First-principles data

r2SCAN run on B2Mg2Rh5Sn (P4/mbm) finished: mean interband ε2 from 800 to 2500 nm = 34
r2SCAN run on Ge3LaRh (I4mm) finished: mean interband ε2 from 800 to 2500 nm = 30
r2SCAN run on Al2ScSi (I4/mmm) finished: mean interband ε2 from 800 to 2500 nm = 32
r2SCAN run on Ag6Au2Al (C2/m) finished: mean interband ε2 from 800 to 2500 nm = 33